1. triclinic KNbMoO6 (P1): r²SCAN optical permittivity ε_opt 4.33, frequency of the lowest-lying optical mode 42 cm-1, highest Γ-point phonon frequency including LO–TO splitting 959 cm-1, maximum principal-axis Born charge Z* for Nb 11.26 e, refractive index for light polarised along the slowest principal axis 2.13
2. HfOS (P4/nmm): r2SCAN+rVV10, averaged at 300 K avg. mh* 0.65 mₑ
3. orthorhombic Ba2LaGaO5 (Pbcm): DD-r2SCANH with spin-orbit coupling DD-r2SCANH minimum direct gap minus fundamental gap 0.10 eV
4. trigonal ordered NiHfSe0.5S1.5 (P3m1), temperature: 600, doping: 21: r²SCAN two-signed Seebeck coefficient at 600 K 0 μV K⁻¹
5. trigonal SrAlSiH (P3m1): r2SCAN+rVV10 with independent particles and r2SCAN+rVV10's gap, where absorption reaches 1 per μm (remark: by direct transitions alone, 0.63 eV above the indirect gap) threshold energy hν for an absorption coefficient of 1 per micron 1.49 eV
6. monoclinic Sb4O5Br2 (P21/c): r²SCAN calculated Kane energy parameter of the lowest vertical band-to-band transition 0.00 eV
7. hexagonal TiFeSi (P-62m): r²SCAN magnetization 0.14 T, magnitude of the spin polarization at the Fermi level 29 %
8. tetragonal Ta2Be (I4/mcm): anisotropic Eliashberg theory in PBEsol Tc (aniso. Eliashberg) 2.5 K
9. orthorhombic RhPdGa (Pnma): r²SCAN mean absorption cross section per unit volume of a small sphere in water at wavelengths from 700 to 1350 nm 3.8 μm² per μm³, mean absorption cross section per unit volume of a small sphere in water at wavelengths from 400 to 700 nm 17.1 μm² per μm³
10. PdBi2 (Fm-3m): GGA-PBEsol ρ(300 K) for 8 nm × 8 nm wire 21.5 μΩ-cm
11. rhombohedral BeZr3N4 (R3m): r²SCAN mass per unit volume 6.17 g/cc, energy relative to the most stable decomposition products 119 meV per atom, cohesive energy (E_coh) 6.64 eV/atom, density of states at the Fermi level 0.20 per eV per atom
12. CsCu2Cl3 (Cmcm): r2SCAN+rVV10 mass per unit volume 4.12 g/cc, energy relative to the most stable decomposition products 32 meV per atom, cohesive energy (E_coh) 3.37 eV/atom